Calculated properties

r²SCAN gives Pd3Se8 (R-3) a reflectance at 450 nm of 37 %, a reflectance at 550 nm of 40 %, a reflectance at 633 nm of 43 % and a reflectance at 650 nm of 43 %. r²SCAN predicts that Fe$_2$Pd$_5$Pt (No. 55) has a heat of formation of -0.2 eV atom⁻¹. r2SCAN shifted to the HSE06 gap gives K2SeO4 (Pnma) an energy at which direct absorption first reaches 1 per micrometre of 6.86 eV, a theoretical blueshift of the absorption onset from the bandgap of 0.87 eV, an energy at which direct absorption first reaches 10 per micrometre of 7.20 eV, an α$_{dir}$(589 nm) of 0.00 per μm and an ideal PCE at 0.5 μm absorber thickness (direct transitions only) of 0.0 %. r²SCAN gives Mg$_2$AuGa$_2$ (No. 12) a real part ε$_1$ of the complex permittivity for 633 nm light of -3.3 and an imaginary permittivity ε″ at 633 nm of 28. r²SCAN gives Ca$_6$Ag$_5$Si (No. 65) a V$_{zz}$(Si) of -1.17 ×10²¹ V/m² and a η$_Q$(Si) of 0.40. r²SCAN predicts that ScMgTi (No. 129) has a volume scaling exponent of the magnetic moment of 1.97 and an inverse volume compressibility of 56.5 GPa. r2SCAN+U+rVV10 predicts that Fr$_2$KCrCl$_6$ (No. 225) has a ⟨q$_{Bader}$⟩(Fr) of 0.89 e, a ⟨q$_{Bader}$⟩(K) of 0.85 e, a ⟨q$_{Bader}$⟩(Cr) of 1.69 e and a ⟨q$_{Bader}$⟩(Cl) of -0.72 e. r²SCAN gives Nb$_4$ZnGa (No. 124) a volume per atom of 17 A^3/atom.